Simulation summary

WMoGe2Si2 in Cmmm, No. 65 was studied in LAK, where its volume equals 14.5 Å³ per atom.
As measured, FeNi3 (Pm-3m) has a saturation moment per atom of 1.22 μB (single crystal, 300 K, atomically ordered, volume magnetization). L12 FeNi3 was studied in r²SCAN, where its net magnetic moment equals 1.30 μB per atom.
Within r²SCAN, HfTiN2 in P4/mmm, No. 123 is found to have a density of states within about 0.2 eV of the Fermi level of 0.397 states/eV per atom and a mean Fermi velocity of 7.640 10⁵ m/s.
Within rev-vdW-DF2, InBN2 in P-6m2, No. 187 is found to have a density of 5.278 g/cm³, a mean distance to the nearest neighbour of 1.895 Å, a lattice constant a of 3.282 Å and a mean distance from the In site to its 3 nearest neighbours of 1.895 Å.